Computed values

Calculations on the formation of IrH(Me-amd)(CH<sub>3</sub>)(CO) from Ir(Me-amd)(CO) and CH<sub>4</sub> by gas-phase oxidative addition (Me-amd: N,N'-dimethylacetamidinate) with transition-state theory with Eckart tunneling on ωB97M-V//ωB97X-D3(BJ) (remark: this method missed its lab check on rates; in ωB97M-V at 300 °C it's limited by collisions, so only an upper bound; overstated, as the saddle lies below the reactants; may be far slower at low pressure) yield a log10 of the reaction probability per collision (100 °C, high-pressure limit) of 0.0, a log10 of the reaction probability per collision (200 °C, high-pressure limit) of 0.0, a log10 of the reaction probability per collision (300 °C, high-pressure limit) of 0.0 and a log10 of the reaction probability per collision (400 °C, high-pressure limit) of -0.1.

With PBEsol on r²SCAN geometries, we obtain for a Sc<sub>Ru</sub> center in RuSi (Pm-3m, #221) (remark: not checked against measurements; may not be converged with the cell's size) a solution energy (against bulk Sc and bulk Ru) of 1.87 eV.

Calculations on aqueous [Ga(C10H12N2O8)(OH)]²⁻ (distorted octahedral, singlet, ligand bound by 2 amine N and 3 carboxyl O; ligand, in any protonation state: ethylenediaminetetraacetate) with ωB97M-V/SMD//B3LYP-D4 with no outer waters yield a HOMO energy of -9.244 eV, a LUMO energy (may be a diffuse state) of 0.834 eV, a continuum solvation energy of -758.0 kJ/mol and a dipole moment (about the center of mass) of 14.47 D.

Calculations on the N-terminated (10-11) surface of epsilon-phase TaN containing one In-on-Ta point defect at a depth of 0.9 Å (In displaced from the lattice site after relaxation) with RPBE on rescaled rev-vdW-DF2 geometries (remark: the same calculation in rev-vdW-DF2 missed its lab check on pure metals; a host atom moved far off its site) yield a substitution energy (In taken from gaseous InH3 minus 3/2 H2, Ta returned to solid Ta) of 0.10 eV and a segregation energy (from the like site 3.3 Å deep, negative if this site is favored) of -2.55 eV.

Calculations on an F atom (bonded to S, and to Hf of the surface) of intact adsorbed SF4 on amorphous HfO<sub>2</sub> with 6.7 OH groups/nm² (0.84 nm⁻² coverage) with HSE06 ΔSCF on r²SCAN+rVV10 geometries (remark: its lab check passed, but had no case like this; one small patch, and a learned potential made the glass) yield a core-level F 1s binding energy (from the vacuum level of the adsorbate-free surface, calibrated to one measured line) of 690.05 eV.

Calculations on a slab of hexagonal wurtzite AlN(0001) in contact on both sides with the (0001) surface of short-circuited ruthenium electrodes (16 cation planes, hcp Ru clamped to the film's in-plane lattice parameter, abrupt single-domain supercell) with PBEsol with a finer k-mesh on r²SCAN+rVV10 geometries (remark: the same calculation in r2SCAN+rVV10 missed its lab check; sensitive to the k-mesh; includes any change in the interface's bonding) yield a change in the electron barrier on polarization switching (pointing away from the electrode minus toward it) of -0.10 eV.

With TASK on r²SCAN+rVV10 geometries, we obtain for P3̅m1 HfS<sub>2</sub> with As at 3.1×10²⁰ cm⁻³ on 1.04% of S sites (non-SOC calculation, bulk layered phase, ordered array of charge-neutral dopants, undoped lattice constants from r2SCAN+rVV10) (remark: not checked against measurements) a calculated mean energy of the lowest minority-spin As p level in the gap (above the valence band edge) of 0.16 eV, a calculated bottom of the lowest minority-spin As p level in the gap (above the valence band edge) of 0.07 eV, a calculated top of the lowest minority-spin As p level in the gap (above the valence band edge) of 0.30 eV, a filling of the lowest minority-spin As p level in the gap of 100 % and a share on As of the lowest minority-spin As p level in the gap of 30 %.

Calculations on Br interstitial migration in Ni<sub>2</sub>Al<sub>3</sub> (P-3m1, #164) (resting state: Br_Ni + kicked-out Ni) with DFT-r2SCAN (remark: not checked against measurements; the lowest interstitial has a host atom off its site, which may take a high barrier to reach; reaching this path from the most stable site may cost more) yield a migration barrier for diffusion within the (001) plane (without zero-point energy) of 1.04 eV and a migration barrier for diffusion within the (001) plane (with zero-point energy) of 1.03 eV.

With PBE0-D3(BJ)/SMD//B3LYP-D4, we obtain for the aqueous oxidation of the Si-Si bond of SiH2-SiH2 in the ring SiH2(SiH2)4 (a cluster model of amorphous silicon) by H2O2 (stepwise oxidative pathway, 1 M etchant, 3 added explicit waters) (remark: this method missed its lab check; the change with temperature is unreliable) a log10 of the Eyring rate per bond in s⁻¹ (80 °C, 1 mol/L of etchant) of -6.1.

Calculations on an O atom (neighbours Ga at 1.86 Å (which has 4 O), Ga at 1.96 Å (3 O), In at 2.14 Å (6 O); 2.28 Å from the defect) at an O vacancy (charge 0; the missing O was bonded to 3 Ga; nearest metals Ga at 1.2 Å, Ga at 1.7 Å, Ga at 3.0 Å, Zn at 3.1 Å and Ga at 3.5 Å) in amorphous oxide with a metal composition of In:Ga:Zn = 1:4:1 (broadened by 1 eV, energy scale aligned to the experimental peak of ZnO) with r²SCAN with a full core hole (remark: such values missed their lab check; a learned potential made the glass) yield an onset of the O K-edge absorption (where the cross-section reaches 0.25 Mb) of 532.39 eV, a centroid of the O K-edge absorption (over 528 to 548 eV) of 538.53 eV, a peak energy of the O K-edge absorption (1st of 3 peaks) of 534.0 eV, a peak energy of the O K-edge absorption (2nd of 3 peaks) of 538.5 eV and a peak energy of the O K-edge absorption (3rd of 3 peaks) of 545.8 eV.

Calculations on the band of the twist of BH2 bonded to two Si (mixed with the wag of H bonded to B and Si; one mode per cell) at the reacting site after the step B2H6(g) → BH3* + BH3(g) (at the two atoms of one dimer (bare Si and bare Si)) on otherwise H-terminated Si<sub>0.25</sub>Ge<sub>0.75</sub>(001)-(2×1) (computational cell 2.5 nm² in area) with DFT-PBEsol (remark: the product may have lower forms) yield a harmonic wavenumber of 891 cm-1.

Calculations on Si on C's site next to Si on C's site in 4H-SiC (P63mc) (4H polytype, charge +2, Cs symmetry, local vibrational mode: the 2nd highest of 3, mostly of atoms other than the defect's Si, in a phonon gap) with DFT-r2SCAN (remark: its lab check passed, but had no case like this) yield an isotope shift of the harmonic wavenumber (³⁰Si in place of ²⁸Si at the defect's Si) of -2.1 cm-1.